First-principles data

| compound | symmetry | case | functional | remark | result |
|---|---|---|---|---|---|
| C2 adsorbed on the Al/Ir termination of IrAl(110) | - | - | r²SCAN+rVV10//rev-vdW-DF2 | the same calculation in rev-vdW-DF2 missed its lab check | E_form using CH4 gas and H2 gas as references 3.70 eV |
| gaseous TaCl4(SMe)⁺ | - | doublet, cation of: tetrachloro(methanethiolato)tantalum | ωB97X-D3(BJ) | - | maximum Hirshfeld Nα − Nβ on one Cl atom 0.03; Hirshfeld spin population on the methanethiolato ligand 0.93 |
| a 4-atom Sn cluster on hydroxylated α-Al2O3(0001), with 15.3 bridging OH per nm² | - | lowest form found, unreacted with the surface | DFT-PBEsol | the same calculation in r2SCAN+rVV10 missed its lab check; may include a change of the surface itself; the program warned about an electronic state | Eb = (E_slab + n E_atom − E_cluster/slab)/n 2.79 eV |
| In4AsP3 | P-43m | silicon atom occupying a phosphorus lattice site, an ordered alloy, with the pure elements as reservoirs | r²SCAN+rVV10 with HSE06 band edges | not checked against measurements | E_form (EF at midgap) 1.73 eV; thermodynamically stable charge state at EF = E_VBM + Eg/2 -1 e |
| gas-phase reaction Ir(EtCp)(CO)2 + H2 → IrH(CO)2 + EtCpH | - | - | transition-state theory on CCSD(T)//PBE0-D3(BJ) | not checked against measurements; the saddle lies below the separated products; oxidative addition wasn't searched | log10 of the rate per molecule in s⁻¹ at a co-reactant partial pressure of 100 Pa and 200 °C -14.1; log10 of the rate per molecule in s⁻¹ at a co-reactant partial pressure of 100 Pa and 300 °C -11.0; log10 of the rate per molecule in s⁻¹ at a co-reactant partial pressure of 100 Pa and 400 °C -8.8 |
| the reaction CHCHCHCHCHC* + O* → CCHCHCHCHC* + OH* on Rh(111) | - | - | RPBE//rev-vdW-DF2 | not checked against measurements | ΔE of reaction with adsorbates at infinite separation 0.09 eV |
| 3C polytype of SiC (F-43m) in which aluminum substitutes for 1.56% of the silicon atoms (7.6×10²⁰ dopants per cm³) | - | periodic array of neutral dopants, at the undoped r2SCAN lattice, no spin-orbit coupling | TASK on r²SCAN geometries | not checked against measurements | dopant-induced energy shift of the lowest-lying state split from the valence-band edge -0.371 eV; spectral weight carried by the lowest component of the split valence band maximum 9 %; ΔE on doping of the 2nd-lowest split VBM level 0.069 eV; spectral weight of the second-lowest sublevel of the split valence band edge 91 % |
| SiMe3F adsorbed on amorphous HfO2 with 6.7 OH per nm² | - | coverage 0.84 per nm², intact | rev-vdW-DF2//r²SCAN+rVV10 | not checked against measurements; one small patch, and a learned potential made the glass | adsorption energy, defined as E(adsorbate/surface) − E(surface) − E(free adsorbate) -0.70 eV |
| interstitial Ir impurity in carbon-doped silicon oxide (SiCOH) with 2 CH3 per 3 Si | - | charge 0, mean over cells' lowest sites | r²SCAN+rVV10 on r²SCAN geometries | not checked against measurements; the glass is a bond-switching model | formation energy with μ_Ir = E(bulk Ir) 4.10 eV; solution energy relative to a free iridium atom -3.48 eV |
| N_O in the Ru(0001)/a-SiO2/Ru(0001) stack with 1.1 excess O per nm² | - | 4.4 Å from the electrode's outer plane at interface 1, in the amorphous SiO2, at a site bonded to 2 Si, 10.5×10¹³ per cm² | DFT-HSE06 | one site in one model; includes a false magnetism of the electrode; far spins add noise; not checked against measurements | formation energy at the Fermi energy of the electrode, using N2 and O2 molecules as chemical potential references 5.10 eV |
| monoclinic ZrO2 | P21/c | nitrogen–vacancy complex (N_O–V_O), charge 0, spin 1/2, on the O site with 4 Zr at a mean 2.21 Å and the O site with 3 Zr at a mean 2.09 Å, about C1 symmetry, nucleus: Zr with 5 O at 2.06 to 2.29 Å and 1 N at 2.09 Å, 3.48 Å from the atom with the most spin | DD-PBE0 on HSE06 geometries | not checked against measurements; the sign means little, as η is near 1 | quadrupole interaction constant eQV_zz/h for zirconium-91 43.9 MHz |
| NiSi | Pnma | MnP-type structure, axes b < a < c, in shear on (010) along [001], other stresses relaxed | DFT-r2SCAN | this method missed its lab check; not well converged with the k-mesh, so an early peak may not be real | theoretical shear strength at the first true-stress peak 9.80 GPa; τ_ideal/G 0.081 |